At the r2SCAN meta-GGA level, cleavage on the (111) plane of ZnS [F-43m] (cut between atomic planes 2.34 Å apart, with Zn outermost on one side and S on the other) (remark: not checked against measurements) shows an ideal cleavage strength (rigid separation) of 17.1 GPa and an opening δ at σ_max of 0.6 angstrom.

At the ωB97M-V//ωB97X-D3(BJ) level, the gas-phase ligand exchange WCl5 + SiH3N(CH3)2 → W(N(CH3)2)Cl4 + SiH3Cl (remark: not checked against measurements; strong spin-orbit coupling is left out) shows a Δ‡H at 298 K (doublet PES, referenced to separated reactants) of -7.6 kJ mol⁻¹.

At the optB88-vdW//rev-vdW-DF2 level, SiCl2SiCl3 adsorbed on Co/Si-terminated CoSi2(110) (remark: the same calculation in rev-vdW-DF2 missed its lab check) shows an E_f [HCl(g)/SiH4(g)/H2(g) reference] of -5.63 eV.

According to ωB97M-V/SMD//B3LYP-D4, the Si(NHSiH3)2(OH)-NHSiH3 + NH4⁺/HF2⁻ reaction in water (Si–N cleavage, silicon nitride cluster model) (associative mechanism, 3 additional explicit waters, preformed etchant complex at 1 mol/L) (remark: this method missed its lab check; ωB97M-V's Si-N barriers are far below those from measured etch rates) has a gas-phase electronic term ΔE‡_gas of the Gibbs energy of activation at 25 °C of -16.2 kJ mol⁻¹, an implicit-solvent correction to the activation free energy at 25 °C of -1.4 kJ mol⁻¹, a ΔZPE‡ at 25 °C of 17.3 kJ mol⁻¹, a thermal enthalpy term ΔH‡_therm of the Gibbs energy of activation at 25 °C of -2.1 kJ mol⁻¹ and a −TΔS contribution to ΔG‡ at 25 °C of 59.6 kJ mol⁻¹.

At the PBE0-D3(BJ)//ωB97X-D3(BJ) level, the gas-phase DEA channel Pt(PF3)4 + e⁻ → Pt(PF3)3 + PF3⁻ (remark: not checked against measurements) shows a thermochemical threshold at 0 K of 1.57 eV.

At the HSE06 + Boltzmann transport with a constant mean free path level, intermetallic Li3Tl [#225] (crystal structure from r2SCAN) (remark: not checked against measurements) shows an orbital MR (B ⊥ I, Bλ = 100 T nm, three-axis average) of 0.46 %, an orbital MR (B ⊥ I, Bλ = 1000 T nm, three-axis average) of 18 %, an ordinary (orbital) longitudinal magnetoresistance averaged over three axes at a field–mean-free-path product of 100 T nm of 0.30 % and an ordinary (orbital) longitudinal magnetoresistance averaged over three axes at a field–mean-free-path product of 1000 T nm of 9.8 %.

According to harmonic transition-state theory on optB88-vdW//rev-vdW-DF2, the dissociation of adsorbed CHNH2 into adsorbed CHNH and adsorbed H on the Si-terminated (021) surface of C49-TiSi2 (indexed with a < c < b) (remark: the same calculation in rev-vdW-DF2 missed its lab check on barriers; the surface itself rearranges) has a log10 of the forward rate constant in s⁻¹ at 200 °C of 5.5, a log10 of the forward rate constant in s⁻¹ at 300 °C of 6.8, a log10 of the forward rate constant in s⁻¹ at 400 °C of 7.7 and a log10 of the reverse rate constant in s⁻¹ at 300 °C, per site at unit coverages of 2.7.

According to r2SCAN+rVV10, trimethylaluminum (TMA) adsorbed on clean Cu(111) (molecular adsorbate, areal density 1.14 nm⁻²) has a work function shift upon adsorption of -0.41 eV.

At the scalar-relativistic LDA level, an isolated pair of neutral Xe and Ta atoms (lowest electronic state found, relative to the separate atoms) (remark: not checked against measurements; lacks spin-orbit coupling, which matters here) shows a pair potential V(r) at r = 2 Å of 5.590 eV, a pair potential V(r) at r = 2.2 Å of 2.135 eV, a pair potential V(r) at r = 2.4 Å of 0.652 eV, a pair potential V(r) at r = 2.6 Å of 0.068 eV, a pair potential V(r) at r = 2.8 Å of -0.136 eV and a pair potential V(r) at r = 3 Å of -0.194 eV.

According to scalar-relativistic Hartree-Fock, a pair of neutral Cd and Lu atoms in vacuum (lowest state identified, atoms colliding head-on, vs. initial relative kinetic energy) (remark: not checked against measurements) has a minimum internuclear distance at a collision energy of 1 eV of 2.569 angstrom, a minimum internuclear distance at a collision energy of 3 eV of 2.258 angstrom, a minimum internuclear distance at a collision energy of 10 eV of 1.856 angstrom, a minimum internuclear distance at a collision energy of 30 eV of 1.528 angstrom, a minimum internuclear distance at a collision energy of 100 eV of 1.213 angstrom and a minimum internuclear distance at a collision energy of 300 eV of 0.960 angstrom.

At the r2SCAN+rVV10 level, the etch step HCl(g) → Cl (on 1 Mo) + H (on 2 Mo) (HCl splitting its H-Cl bond, starting over Mo and S) on monolayer MoS2, with one top S in 16 missing (1.40 nm² slab cell) (remark: not checked against measurements) shows a barrier height measured from the adsorbed state of 0.70 eV, an apparent activation barrier relative to the separated reactants of 0.46 eV, an activation energy of the reverse reaction of 0.52 eV and an overall barrier height, max(E_j − E_i) for state j after state i of 0.70 eV.

According to HSE06 (partly with r2SCAN force constants) + T-matrix and Boltzmann transport, Mg on a lattice site in silicon-I (1×10²⁰ cm⁻³ of defects in the -2 charge state, neglecting phonon-carrier scattering) (remark: the same calculation in r2SCAN missed its lab check on dopants that give free carriers) has a phonon heat conductivity at a temperature of 200 K of 141 W/mK, a phonon heat conductivity at a temperature of 400 K of 72.2 W/mK and a phonon heat conductivity at a temperature of 600 K of 49.8 W/mK.

At the HSE06 on r2SCAN geometries level, an O atom (neighbours In at 2.05 Å (which has 4 O), In at 2.13 Å (6 O), In at 2.16 Å (5 O); 2.76 Å from the defect) at an O vacancy (charge +1; the missing O was bonded to 2 In and 1 Ga; nearest metals In at 1.9 Å, In at 2.1 Å, Ga at 2.3 Å, In at 3.3 Å and In at 3.7 Å) in a-In–Ga–Zn–O with cation ratio In:Ga:Zn = 3:1:2 (remark: not checked against measurements; a learned potential made the glass; it may ionize in a larger cell; this form is never the stable one in HSE06) shows an isotropic hyperfine interaction constant of the ¹⁷O nucleus of -48.0 MHz, a smallest-magnitude principal value of the ¹⁷O hyperfine tensor of -36.9 MHz, an intermediate-magnitude principal value of the ¹⁷O hyperfine tensor of -37.4 MHz and a ¹⁷O hyperfine coupling A_zz (largest-magnitude principal value) of -69.5 MHz.

According to G₀W₀@r2SCAN + r2SCAN relaxation energies, Si at the Be position in alpha-beryllium oxide (remark: the host's gap may be too narrow; not converged with the cell's size; not checked against measurements) has a transition level ε(0/2-) measured from the VBM of 8.86 eV.

According to r2SCAN meta-GGA, an O atom (bonded to 1 In and 2 Ga at 1.85 to 2.20 Å) in low-density a-InGaZnO4 model with ρ = 4.75 g·cm⁻³ (sample 6, generated by quenching, no defect introduced) (remark: such values missed their lab check; a learned potential made the glass) has a C_Q(¹⁷O) of 5.25 MHz and a quadrupole asymmetry parameter η of 0.28.

At the r2SCAN+rVV10 level, wurtzite Al0.75Sc0.25N with Ga on 16.7% of the cation sites (stress-free, one quasi-random Al28Sc12Ga8N48 cell, uniform polarization reversal through the layered hexagonal structure) (remark: not checked against measurements) shows a ΔE_sw (switching barrier) of 166.2 meV per formula unit and an energy of the switched state relative to the initial state, with the dopant sites unchanged of 4.8 meV per formula unit.

According to transition-state theory on optB88-vdW//r2SCAN+rVV10, RuO4 adsorbed on a full inhibitor layer of 1,3-dimethylimidazol-2-ylidene (bound by IMe + H* → C5H9N2*; 0.7 per nm²) on methylated amorphous SiO2 (a model of SiOCH), with 2.8 Si-CH3 and 1.4 OH per nm² (1.45 nm² cell, gas at 10 Pa) (remark: not checked against measurements; one patch of a glass that a learned potential made; the slab may have a lower form; with estimated vibrations) has a log₁₀ of the equilibrium fractional surface coverage of the undissociated molecule at 250 °C, reactions excluded of -7.2.

According to r2SCAN+rVV10, a surface O atom (bonded to H and 3 Y; 0.1 Å below the surface's top heavy atom; one of 3 alike) of Y2O3(111) (bixbyite, hydroxylated, bridging OH: 3.1 nm⁻²) has a r(O-H) of 0.96 angstrom, a shortest O-Y bond distance of 2.40 angstrom and a maximum O–Y bond length of 2.47 angstrom.

According to PW6B95-D3(BJ)//ωB97X-D3(BJ) (ωB97X-V for some structures), the gas-phase oxidative addition Ru(cymene) + H2O → RuH(cymene)(OH) (cymene: p-cymene) (remark: the same calculation in ωB97M-V missed its lab check on activation energies) has a H(TS) − H(separated reactants) at 298 K on the triplet (S = 1) surface of 34.6 kJ mol⁻¹.

At the transition-state theory on r2SCAN+rVV10 level, the reaction O-H* + Mo(MeCp)(CO)2(NO) → O-Mo(CO)2(NO)* + MeCpH (Mo(MeCp)(CO)2(NO) = dicarbonyl(methylcyclopentadienyl)(nitrosyl)molybdenum) on amorphous Al2O3 surface bearing 7.2 OH groups per nm² (lateral cell area 1.11 nm², under 10 Pa of gas) (remark: not checked against measurements; one patch of a glass that a learned potential made; the slab has a lower form; with estimated vibrations) shows a −k_B d ln k_des/d(1/T) of the gaseous product at 250 °C of 0.83 eV, a log10 of the frequency factor for desorption of the gaseous product in s⁻¹ at 250 °C of 17.7 and a 250 °C desorption rate constant of the gaseous product, as log10(k/s⁻¹) of 9.7.

According to r2SCAN+rVV10, a supported Ru_6 cluster on 1L PtSe2 (1T polytype) (lowest-energy geometry found, no chemical reaction with the support) (remark: this method missed its lab check; rests on an intact structure that is metastable against reacting with the surface) has an average adatom–adatom binding energy per atom of the cluster, isolated-adatom reference (positive = attractive) of 1.11 eV, a dissociation energy for loss of one atom as an isolated adatom of 1.97 eV, a formation energy per atom with respect to bulk metal of 2.53 eV, a per-atom atomization energy of the supported cluster, to free atoms and the bare surface of 4.14 eV, a fragmentation energy into adsorbed clusters of 4 and 2 atoms of 3.38 eV and a fragmentation energy into adsorbed clusters of 3 and 3 atoms of 3.53 eV.

According to ωB97M-V/SMD//B3LYP-D4, HF/H3O⁺-mediated cleavage of the Ge–N bond in aqueous solution (oxidised germanium nitride surface modelled as a Ge(OH)3-NHGe(OH)3 cluster) (associative mechanism, 3 additional explicit waters, preformed etchant complex at 1 mol/L) (remark: this method missed its lab check; the change with temperature is unreliable) has a Gibbs free energy barrier at 80 °C (largest rise from the reactants or any preceding minimum) of 33.2 kJ mol⁻¹ and a log₁₀(k_TST/s⁻¹) per bond (80 °C, [preassociated etchant] = 1 M) of 8.0.

According to r2SCAN+rVV10, a short-circuited Pt(001)/PbTiO3(001)/Pt(001) capacitor with a tetragonal P4mm film (17 cation planes thick, ending in TiO2, fcc Pt strained to fit the film, abrupt single-domain model, with Zr in place of all the outermost cations at its top interface, polarized away from the top interface) (remark: the same calculation in HSE06 missed its lab check) has an electron barrier Φ_e at the interface with negative bound polarization charge of 0.51 eV, an E_C − E_F at the interface that the polarisation points towards of 0.54 eV, a p-type SBH (polarization away from the interface) of 1.54 eV and a Φ_p (P pointing toward the interface) of 1.50 eV.

According to RPBE ΔSCF on r2SCAN+rVV10 geometries, a surface Si atom (bonded to 2 Ni and Si, and to 2 O of the adsorbate; 0.3 Å above the adsorbate-free surface's top heavy atom) beside reacted O3 (split into O (on Si) and 2 × O (on Ni and Si)) on clean NiSi(010) surface (indexed in Pnma with b as the shortest axis) (adsorbate coverage of 0.89 per nm²) (remark: its lab check passed, but had no case like this; the thin slab distorts; the surface is metastable, as it has a lower form; other products may be lower) has a Si 2p3/2 core-level binding energy (CLBE, Fermi-level reference, aligned to one measured peak) of 100.69 eV and a ΔBE(Si 2p3/2) vs. the substrate peak of 1.01 eV.

At the rev-vdW-DF2 level, the reaction iPr-amd* + O* → CH3CH(CH2)NC(CH3)NCH(CH3)CH3* + OH* on Co(0001) (iPr-amd: N,N'-diisopropylacetamidinate) (remark: this method missed its lab check) shows an E_TS − E_IS, with the reactants adsorbed separately as the initial state of 1.46 eV.

According to ωB97M-V//ωB97X-D3(BJ), the gas-phase dissociation SnH2(OH2)⁺ (in loosely held pieces) → SnH2⁺ (as loosely held pieces) + H2O (remark: not checked against measurements) has a dissociation energy at 0 K of 1.10 eV.

At the binary-encounter-Bethe (BEB) theory on Hartree-Fock orbitals with an ωB97M-V threshold level, gaseous Si(O)H (name: hydridooxosilicon) (remark: not checked against measurements) shows an incident electron energy at maximum ionization cross section of 74 eV.

At the PBE0-D3(BJ) level, the gas-phase reaction InMe2(NHMe) → InMe2 + NHMe (remark: not checked against measurements) shows a reaction enthalpy for bond cleavage at 298 K of 273.6 kJ mol⁻¹ and a reaction entropy change at 298 K, 1 bar of 172 J/(mol K).

According to optB88-vdW on rev-vdW-DF2 geometries, an ordered monolayer of the thiol C12H23F3S (R-SH → RS* + H*, R = 12,12,12-trifluorododecyl, H* on a surface anion) on clean monoclinic HfO2(001) (3.79 molecules per square nanometre, with 1 in the computational cell) (remark: not checked against measurements) has a reaction energy per molecule relative to the uncoated surface and gas-phase molecules (negative = favorable) of -2.86 eV.

According to LAK + Landauer transport, the bcc Mo(001) / 3.4 O atoms per nm² / bcc Mo(001) junction (listed from the bottom up, close-packed rows parallel) (remark: the same calculation in r2SCAN missed its lab check on sharp joins of pure metals; an idealized interface) has a resistance-area product of 0.377 fΩ m², a mean reflection coefficient for electrons of 31.3 % and an areal Landauer conductance of 0.8298 ×10¹⁵ S/m².

At the r2SCAN+rVV10 level, Na at the Ge position in cristobalite-like germanium diselenide [#122] (remark: this charge state isn't settled) shows a Na–Se nearest-neighbour bond length for charge +3 of 2.87 angstrom, an off-centre displacement of the Na atom at charge +3 of 1.79 angstrom, a Na–Se nearest-neighbour bond length for charge +1 of 2.72 angstrom, an off-centre displacement of the Na atom at charge +1 of 1.94 angstrom, a Na–Se nearest-neighbour bond length for charge -1 of 2.70 angstrom and an off-centre displacement of the Na atom at charge -1 of 1.95 angstrom.

At the HSE06 hybrid DFT level, hydrogen at an interstitial site near the junction of monoclinic-phase HfO2(001) and amorphous SiO2 (distance to interface 1 = 1.6 Å, in a-SiO2, CN(O) = 1 at q = +1, CN(Si) = 1 at q = -1) (remark: one site in one model; shallow levels aren't counted; includes a wider rearrangement of the stack) shows a stable charge state (E_F at VBM of monoclinic HfO2) of 1 e and a charge state of lowest formation energy, Fermi level at the CBM of monoclinic HfO2 of -1 e.